Simulation summary

Compound & Symmetry & System & Theory & Remark & Result \\
\hline
zinc-blende GaAs & F-43m & Sn on As's site, net spin 1 μB at charge 0 and 0 μB at charge -1 & HSE06 + one-dimensional multiphonon theory & from an extrapolated curve; near or past the s-wave limit, so it only shows fast capture; such values missed their lab check badly, and real capture can be far faster & direct MPE hole capture cross section at 300 K (initial charge -1) 2e-13 cm²; direct MPE hole capture cross section at 150 K (initial charge -1) 1.9e-13 cm²; direct MPE hole capture cross section at 450 K (initial charge -1) 1.9e-13 cm²; hole capture coefficient C$_p$ at 300 K by direct multiphonon capture, initial charge state -1 3.1e-06 cm³/s; local Arrhenius activation energy of the cross-section for capturing a hole at charge -1, near 300 K 0.00 eV \\
zinc-blende SiGe & F-43m & Hg on Si's site, an ordered alloy, charge -1, spin 1/2, about Cs symmetry, nucleus: Si with 4 Ge at 2.39 to 2.41 Å, 6.15 Å from the atom with the most spin, mean of 2 alike & PBEsol on HSE06 geometries & sensitive to the k-mesh; the isotropic part lacks core polarization & ²⁹Si isotropic hyperfine coupling constant -10.8 MHz; anisotropic part b of the silicon-29 hyperfine interaction (where A∥ = a + 2b) -3.49 MHz \\
4H-SiC & - & C–B complex ($\mathrm{C_{Si}}$–$\mathrm{B_{Si}}$), 4H polytype, charge 0, C1 symmetry, local vibrational mode: the highest of 5 found about its light atoms, mostly of atoms other than the defect's C and B, in a phonon gap & r²SCAN & its lab check passed, but had no case like this; further local modes may be missing & harmonic vibrational frequency shift on substituting ¹³C for the defect's ¹²C -1.0 cm^-1; harmonic isotopic shift Δν relative to ¹²C on ¹³C labeling of a single site 1.68 Å from the C of the defect -7.1 cm^-1 \\
(0001) face of bare rhenium & - & ordered monolayer of the carboxylic acid C13H26O2 (R-COOH → RCOO* + ½ H2, R = dodecyl), grafting density 5.08 molecules/nm², 1 per simulation cell & optB88-vdW on rev-vdW-DF2 geometries & this kind of calculation missed its lab check; such changes were mostly too negative; noisy by about 0.05 eV & work function shift ΔΦ on coating -1.83 eV \\
W$_2$N & I4$_1$/amd, #141 & Pt interstitial migration & r²SCAN & - & net Bader charge of the Pt atom in the transition state -0.97 e; transition-state platinum magnetic moment 0 μ_B; relaxation volume at the saddle point 28.8 Å3; minimum Pt-W distance at the transition state 2.32 angstrom; minimum Pt-N distance at the transition state 2.59 angstrom \\
Ge & Fd$\bar{3}$m, #227 & ordered Si-for-Ge substitution (1 per 16 Ge sites), charge-neutral Ge$_{15}$Si cell with F$\bar{4}$3m symmetry, sheared on the (111) plane in the [11$\bar{2}$] direction, remaining stresses relaxed to zero & r²SCAN & - & shear-induced dilatation at 21% shear strain -0.8 %; shear-induced dilatation at 24.5% shear strain -1.2 %; shear-induced dilatation at 28% shear strain -1.7 %; shear-induced dilatation at 31.5% shear strain -2.3 %; shear-induced dilatation at 35% shear strain -2.9 % \\
Si dangling bond (backed by two C and one N) with P substituted for the Si, near the interface of nitrided SiO$_2$ on 4H-SiC(11$\bar{2}$0) & - & distance 0.7 Å from interface 1 into 4H-SiC & HSE06 & one site in one model & total spin moment in charge state -1 1 μ_B; shortest bond length of the P atom, to C, charge state -1 1.887 angstrom; partial charge of the phosphorus atom from intrinsic atomic orbitals, charge state -1 0.36 e; highest Hirshfeld atomic spin density, on P, q = -1 0.45 μ_B \\
GeO$_2$/Ge(001) & - & O atom (bonded to 1 H at 0.96 Å and 1 Ge at 1.73 Å with an angle of 117°; bonded to the added H; 2.0 Å into the amorphous GeO2 from the interface) at interstitial H (charge -1; 2.6 Å into the amorphous GeO2 from the interface) in a stack & r²SCAN ΔSCF on HSE06 geometries & atoms' shifts narrowly missed their lab check; one small model of the interface; atoms move off their sites; the H stays a proton, with its electrons on the stack's own atoms & ΔBE (O 1s, same atom, with defect minus without) 0.87 eV \\
reaction I2* → 2 I* on Mo/Si-terminated tetragonal MoSi2(110) & - & - & harmonic transition-state theory on r²SCAN+rVV10//rev-vdW-DF2 & the same calculation in rev-vdW-DF2 missed its lab check on barriers; no saddle, as the path falls straight to the products; a reactant or product has no intact minimum & log10(k$_{rev}$/s⁻¹) at 300 °C, per site at unit coverages -5.8 \\
the reaction CH3CH2OH* → CH3CHOH* + H* on Mo(110) precovered with 10.7 O per nm² & - & 1.12 nm² cell & RPBE//rev-vdW-DF2 & not checked against measurements; the layer rearranges into a lower form than its reference; the layer has a lower arrangement that the search missed & reaction energy at infinite separation of the adsorbed species 0.42 eV \\
OH/H-terminated Si(100)-(2×1) (one of each per dimer, all OH on the same side of the dimer row) & - & band of the symmetric Mo-O stretch of O bonded to Mo (one mode per cell) at the reacting site before the step O-H* + O-MoO2Cl* → (O)2MoO2* + HCl (earlier: MoO2Cl2 binds at O-H and loses Cl as HCl), in-plane cell area of 1.2 nm² & r²SCAN+rVV10 & - & vibrational frequency in the harmonic approximation 1006 cm^-1; harmonic freq. (deuterated, H → D) 1005 cm^-1 \\
amorphous In-Ga-Zn oxide (In:Ga:Zn = 1:3:2) & - & Ga atom (neighbours O at 1.84, 1.84 and 1.87 Å; nearest metal Zn at 2.79 Å; 1.93 Å from the defect) with the most spin in its sphere at an O vacancy with one H 3.9 Å away (charge 0; as H on metal; the missing O was bonded to 2 Ga and 1 Zn; the metals nearest to the vacant site are Zn at 1.4 Å, Ga at 1.9 Å, Ga at 2.3 Å, Zn at 3.1 Å and Zn at 3.7 Å) & HSE06 on r²SCAN geometries & a learned potential made the glass; this form is never the stable one in HSE06 & site-projected s spin magnetisation (PAW sphere) 0.079 electrons; p component of the local spin magnetization in the PAW sphere 0.116 electrons; local d spin magnetization in the PAW sphere 0.009 electrons \\
O interstitial defect in the vicinity of the orthorhombic Hf$_{0.5}$Zr$_{0.5}$O$_2$(100)/a-Al$_2$O$_3$ interface & - & 4.1 Å from interface 1 in a-Al$_2$O$_3$, bonded to 3 Al for q = 0 and to 3 Al for q = -2 & HSE06 & one site in one model; a metastable level; its depth differs with its charge; this method missed its lab check; includes rebonding & vertical trap level above E$_V$ of orthorhombic Hf$_{0.5}$Zr$_{0.5}$O$_2$ for charge -1 to -2 4.37 eV; E$_{relax}$ after vertical transition (-1 → -2) 2.67 eV; mass-weighted structural difference between the equilibrium geometries in charge states -1 and -2 15.4 amu^½ Å \\
a-In–Ga–Zn–O with cation ratio In:Ga:Zn = 2:1:1 & - & Zn atom (with a share of the trapped electrons; neighbours O at 1.94, 1.95 and 2.20 Å; nearest metal In at 2.61 Å; 4.12 Å from the defect) at interstitial H (charge -1; as a hydroxyl; nearest metals Ga at 2.4 Å, In at 2.5 Å, Ga at 2.7 Å, Zn at 2.7 Å and In at 2.7 Å) & HSE06 on r²SCAN geometries & such values missed their lab check; a learned potential made the glass; metals trap two of the electrons, and in HSE06 such forms are almost never as stable as charge +1; includes a lasting rearrangement of the glass; the sign means little, as η is near 1 & C_Q (e²qQ/h) of ⁶⁷Zn 24.1 MHz; η$_Q$ 0.94 \\
the reaction Ru(acac)3(g) + Al(CH3)3(g) → RuAl(s) + Hacac(g) + 2 CH3CCC(CH3)O(g) + 3/2 HCHO(g) + 3/2 CH4(g) + 1/2 H2O(g) & - & Hacac: acetylacetone (enol), acac: acetylacetonate & optB88-vdW//rev-vdW-DF2 & this method missed its lab check, putting depositions too far uphill & reaction energy (electronic) 3.76 eV; Gibbs free energy of reaction at 200 °C and 1 bar partial pressure of each gas -0.05 eV; Gibbs free energy of reaction at 300 °C and 1 bar partial pressure of each gas -0.78 eV; Gibbs free energy of reaction at 400 °C and 1 bar partial pressure of each gas -1.50 eV \\
a regular Hf-O bond near the interface of HfO2 on Ge(001) & - & 1.8 Å into the amorphous HfO2 from interface 1, the upper (001) face of Ge against HfO2, total charge 0, reaction: among the atoms of Hf-O + H2O, a step that breaks Ge-Ge, O-Hf, O-Hf, Hf-O and O-H and forms Ge-O, Hf-O, Hf-O and O-H & HISS & one path at one site in one model; a more direct path may be much lower; an end point may not be fully relaxed; r2SCAN's zero-point terms may not suit the hybrids; not checked against measurements & energy at the top of the minimum-energy path relative to the unreacted neutral site and isolated H$_2$O 0.94 eV \\
Hf & P6$_3$/mmc, #194 & under (10$\bar{1}$0)[$\bar{1}$2$\bar{1}$0] shear, all other stress components relaxed & PBEsol & the same calculation in r2SCAN missed its lab check & ideal shear strength (ISS) taken as the first peak in true stress 4.03 GPa \\
the reaction RhCl(PF3)2* → Rh(PF3)2* + Cl* on Rh(211) precovered with 7.3 CO per nm² & - & 1.78 nm² cell & harmonic transition-state theory on rev-vdW-DF2 & this method missed its lab check on clean surfaces' barriers; it may split as it lands; may be too fast, as any rise to the separated fragments isn't counted & log10 of the forward rate constant in s⁻¹ at 200 °C 10.8; log10 of the forward rate constant in s⁻¹ at 300 °C 11.1; log10 of the forward rate constant in s⁻¹ at 400 °C 11.3 \\
baddeleyite (ZrO$_2$) & - & La–Hf complex ($\mathrm{La_{Zr}}$–$\mathrm{Hf_{Zr}}$), charge 0, spin 1/2, about C1 symmetry, nucleus: Zr with 7 O at 2.04 to 2.25 Å, 3.19 Å from the atom with the most spin & HSE06 & a lower, rearranged state exists; the isotropic part is numerically unsure by about 3 MHz; the isotropic part lacks core polarization & ⁹¹Zr isotropic hyperfine coupling constant 4.59 MHz \\
cuprite (Cu$_2$O) & - & Zn–Na complex ($\mathrm{Zn_{Cu}}$–$\mathrm{Na_{Cu}}$), q = +1 & r²SCAN & - & average Bader charge of 2 Cu atoms 3.8 Å from the defect center 0.55 e; average Bader charge of 2 Cu atoms 4.1 Å from the defect center 0.54 e; atoms-in-molecules (AIM) charge of one oxygen atom 4.1 Å from the defect's center -1.09 e; atoms-in-molecules (AIM) charge of one oxygen atom 4.2 Å from the defect's center -1.09 e; atoms-in-molecules (AIM) charge of one copper atom 4.5 Å from the defect's center 0.55 e \\
interstitial O near the interface of amorphous Al2O3 on amorphous InGaZn4O7 & - & 4.3 Å into the amorphous InGaZn4O7 from interface 1, bonded to 1 Ga + 1 In + 2 Zn at charge 0, bonded to 2 Al + 1 In + 1 Zn at charge -2, Fermi level at the VBM of amorphous InGaZn4O7, against O2 molecules & HISS & one site in one model; includes a wider rearrangement of the stack; not converged with the cell's size; its depth differs with its charge; not checked against measurements & E$_{form}$(q = -2) 5.05 eV \\
a-In–Ga–Zn–O with cation ratio In:Ga:Zn = 4:1:1 & - & In atom (bonded to 6 O; 3.87 Å from the defect) at an O vacancy holding one H (charge -1; as H on metal; the missing O was bonded to 4 In; nearest metals In at 1.9 Å, In at 1.9 Å, In at 2.2 Å, In at 2.7 Å and In at 3.9 Å) & r²SCAN & such values missed their lab check, which had only other elements; a learned potential made the glass; it may ionize in a larger cell; metals trap two of the electrons, and in HSE06 such forms are almost never as stable as charge +1 & nuclear quadrupole interaction constant C_Q(¹¹⁵In) -191 MHz; η$_Q$ 0.52 \\
non-crystalline Al$_2$SiO$_5$ & - & reaction Si-O + H2 → Si-H + H-O of one molecule with one Si-O bond, at one 1.61 Å bond picked for a low product, with the attacked Si bonded to 4 O, and the leaving O to 1 Si and 1 Al at an angle of 113° to the bond, at the transition state & r²SCAN+rVV10 & a learned potential made the glass; other bonds change too; the highest of 2 saddles & partial-Hessian imaginary frequency (remaining host atoms fixed) 1250 cm^-1; separation between the Si under attack and the departing O 1.73 angstrom; r(Si_attacked–H_mol) for the molecule's attacking atom 1.79 angstrom; distance between the attacking H of the molecule and the transferred H 1.08 angstrom; r(leaving O···transferred H) 1.18 angstrom \\
Rh(CH$_2$CHCH$_2$)(CO)$_2$* → Rh(CH$_2$CHCH)(CO)$_2$* + H* on Al/Rh-terminated RhAl(110) with 5.9 preadsorbed CH$_3$ per nm² & - & in-plane cell area 1.01 nm² & RPBE//rev-vdW-DF2 & the barrier may be too high, as the path starts above the reactants' lowest state; the layer rearranges into a higher form than its reference, and a lower one may exist; the reactant is unbound in this method, so this means little & E$_a$ from the adsorbed reactant 1.83 eV \\